stannite Ag2CdGeSe4, neutral vacancy on the Ag sublattice, Ag-rich conditions / r2SCAN+rVV10 / formation energy 0.33 eV
TlBS2 (space group R-3m) / r2SCAN, without spin-orbit coupling, over all directions / mean electron effective mass 1.18 m_e
N3SnTi4 (space group P63/mmc, no. 194), neutral vacancy on the N sublattice / r2SCAN / change of the net moment by a vacancy 0.00 μB
ordered Cd0.25Zn0.75S (space group P-43m, no. 215), (100) slab / RPBE / adsorption energy of H by RPBE 1.36 eV